DFT results

| Formula | Symmetry | Method | D_calc [g/cm3] | Cohesive energy Ec [eV/atom] |
|---|---|---|---|---|
| PdIn2O4 | P2_1/c | r2SCAN+rVV10 | 7.72 | 4.49 |